{"formula": "GeSiCSn", "sg": "No. 160", "case": "(11-20) face, 3.8 Å thick film", "xc": "r²SCAN", "ionization potential [eV]": 5.1}
{"formula": "HgTe", "sg": "No. 216", "case": "(110) face, 13.8 Å thick film", "xc": "r²SCAN", "ionization potential [eV]": 5.1, "experimental value": "HgTe (F-43m): ionisation energy 5.5 eV (photoelectric threshold)"}
{"formula": "ZrSSe", "sg": "No. 156", "case": "ultrathin sheet, 4L", "xc": "PBE+D3(BJ)", "ionization potential [eV]": 5.7}
{"formula": "ZrTe5", "case": "neutral V_Te (next to 1 Te and 2 Zr) in a sheet, 36-site supercell", "xc": "HSE06@PBE", "remark": "doubtful: the k-points may have missed a band edge, or a crossing of bands", "ionization potential [eV]": 4.6}
{"formula": "layered perovskite TiLaKO4", "case": "(100) face, 5.7 Å thick film", "xc": "HSE06", "ionization potential [eV]": 5.2}
{"formula": "In3P2As", "sg": "No. 119", "case": "(100) face, 6.3 Å thick film", "xc": "PBEsol", "ionization potential [eV]": 5.1}
{"formula": "TlF-II", "case": "ultrathin sheet, 1 ML", "xc": "HSE06@PBE", "ionization potential [eV]": 6.6}
{"formula": "InSb", "case": "(110) face, 4.7 Å thick film", "xc": "BLYP", "ionization potential [eV]": 4.5, "experimental value": "ionisation energy 4.77 eV (single crystal, (110) face, 300 K, p-type, 5e14 cm-3, photoelectric emission)"}